Computed values

* Ca3PdAl3Ge2 [P-62m, no. 189], (10-10) face, 18.0 Å slab: TASK density of states within about 0.2 eV of the Fermi energy 0.451 states/eV per atom
* orthorhombic nickel monogermanide [Pnma, no. 62], (001) face, 11.5 Å slab: PBEsol density of states within about 0.2 eV of the Fermi energy 0.460 states/eV per atom